DFT results

At the DFT-r2SCAN level, ZrTaTi6Si8 (space group Pmm2, #25) (pressurized to 4 GPa) shows a longest Ti bond length in the first coordination shell of 3.009 Å and a volume change of -2.891 %.